Simulation summary

PET-OMat-S (machine-learned potential) gives MoSi2-type AlCr₂ (-2% [100] uniaxial strain) a min. optical phonon freq. at Γ (imag. as negative) of 219.2 cm^-1.